Crystal; Theory; Remark; Length of the breaking C-H bond in the transition state [Å]; Absolute value of the transition-state imaginary frequency, frozen slab [cm-1]; net Bader charge of the adsorbate at the transition state [e]; ZPE correction to the forward barrier [eV]
reaction Ni(EtCp)* → Ni(cyclo[C(CHCH3)CHCHCHCH])* + H* on Ni/Si-terminated NiSi(111); rev-vdW-DF2; the barrier may be too low, as DFT didn't follow the whole path; 1.80; 207; -0.65; -0.16